* YPtBi (F-43m), +2% uniaxial strain along [111], other dimensions held: DFT-PBE calculated bandgap energy 0.00 eV
* ZrTa8AlC6 (P-6m2): DFT-PBEsol calculated bandgap energy 0.00 eV
* SnSi$_{4}$ (R-3m): revTPSS calculated bandgap energy 0.00 eV
* SiC (Amm2), +2% biaxial strain in the (001) plane: HSE06@PBE calculated bandgap energy 1.06 eV; vs experiment: unstrained SiC (6H, P63mc): band gap = 3.02 eV (298 K)
* rock-salt HfC (Fm-3m), -0.8% biaxial strain in the (001) plane: DFT-PBE calculated bandgap energy 0.00 eV
* zinc-blende AlAs (F-43m): optB88-vdW calculated bandgap energy 1.69 eV; vs experiment: band gap = 2.13 eV (zincblende, 300 K)
* Sc$_{2}$O$_{3}$ (R-3): DFT-HSE06 calculated bandgap energy 5.94 eV; vs experiment: Sc2O3 (cubic, Ia-3): band gap = 6.0 eV
* As$_{4}$S$_{4}$TeSe (Imm2), +1.5% uniaxial strain along [100]: DFT (LDA) calculated bandgap energy 1.38 eV
* Pb3Se2Te (C2/m), +1% biaxial strain in the (001) plane: HSE06@PBE calculated bandgap energy 0.48 eV
* BiSbSe$_{3}$ (R3m): r2SCAN+rVV10 (remark: doubtful: the gap is so narrow that the bands may be crossed or inverted) calculated bandgap energy 0.12 eV
* CdZn$_{5}$S$_{6}$ (P3m1), +3% biaxial strain in the (0001) plane: DFT-PBE calculated bandgap energy 1.74 eV
* YGaO3 (R-3c), on the lattice of YAlO3: WC calculated bandgap energy 4.77 eV
* In$_{2}$Al$_{2}$BAs$_{5}$ (Cm), -3% biaxial strain in the (001) plane: DFT-PBE calculated bandgap energy 0.40 eV
* wurtzite AlN (P63mc): DFT (LDA) calculated bandgap energy 4.37 eV; vs experiment: band gap = 6.23 eV (wurtzite, direct)
* NaLaAl2Ge2 (Pmm2): DFT-PBE calculated bandgap energy 0.00 eV
* ZnGeN$_{2}$ (R3m): DFT-HSE06 calculated bandgap energy 0.33 eV; vs experiment: ZnGeN2 (Pna21): band gap = 3.3 eV (approximate value)